First-principles data

formula	symmetry	case	method	remark	result
pristine Cu(111)	-	F atom (bonded to Mo; F-Mo 1.86 Å) of intact adsorbed MoF6, coverage 1.14 per nm²	r²SCAN on r²SCAN+rVV10 geometries	-	Bader charge of F (ground state) -0.58 e
S-doped GaN (P63mc, 2.08% of N sites substituted, 9.2×10²⁰ cm⁻³)	-	periodic array of neutral dopants, at the undoped r2SCAN lattice, no spin-orbit coupling	HSE06 on r²SCAN geometries	this method missed its lab check	rise of the absorption edge (undoped host with as many electrons in rigid bands) 1.324 eV; optical effective mass (undoped host with as many electrons in rigid bands) 0.406 m_e; unscreened plasma energy (undoped host with as many electrons in rigid bands) 1.76 eV
zinc-blende AlAs	-	copper at the aluminum position (Cu_Al), charge -2, no free-carrier scattering, 1e20 defects/cm³	HSE06 (partly with r²SCAN force constants) + T-matrix and Boltzmann transport	the same calculation in r2SCAN missed its lab check on dopants that give free carriers	mean phonon-defect scattering rate from the mass change alone (0.5 THz) 0.0038 ns⁻¹; mean phonon-defect scattering rate from the mass change alone (1 THz) 0.074 ns⁻¹; mean phonon-defect scattering rate from the mass change alone (1.5 THz) 0.53 ns⁻¹; mean phonon-defect scattering rate from the mass change alone (2 THz) 3.3 ns⁻¹; mean phonon-defect scattering rate from the mass change alone (3 THz) 19 ns⁻¹; mean phonon-defect scattering rate from the mass change alone (4 THz) 11 ns⁻¹
H-terminated Si(111) (one H per surface Si atom)	-	etch step (*Si)SiHCl2 → *SiH + SiCl2(g) (SiCl2 leaving), 1.15 nm² cell	r²SCAN+rVV10	this method missed its lab check on desorption	reaction energy (to the separated products) 1.99 eV; desorption energy of the gaseous product 0.35 eV
Rh	Fm-3m	hop of a single In impurity into an adjacent Rh vacancy, 2.69 Å jump with fractional vector 0, 0.5, 0.5	r²SCAN + a wind-force scattering model	this method missed its lab check; its sign is often wrong in transition metals	electron-wind coefficient K, the wind's effective charge times the resistivity (negative if pushed along the electron flow) (current along the jump) 45 μΩ cm
substitutional F at the O site in a-InGaZnO with In:Ga:Zn = 2:1:1	-	-	HISS	a learned potential made the glass; not checked against measurements	standard deviation over sites of the reaction energy of filling the O vacancy (from ½F2, charge 0 when empty and +1 when filled, Fermi level at the conduction band minimum) 0.34 eV; standard deviation over sites of the reaction energy of filling the O vacancy (from ½F2, charge +2 when empty and +1 when filled, Fermi level at the conduction band minimum) 0.47 eV
gas-phase dissociative electron attachment e⁻ + HfCl3(NHtBu) → HfCl3⁻ + NHtBu	-	-	PBE0-D3(BJ)//ωB97X-D3(BJ)	not checked against measurements	thermochemical threshold energy at 0 K 3.24 eV
V_O in a-In-Ga-O (In:Ga = 1:1)	-	180-atom sample no. 4	HSE06 (relaxed in HSE06)	a learned potential made the glass; not checked against measurements; corrected for the glass's own relaxation	long-range migration barrier from the deepest site (charge +2) 1.68 eV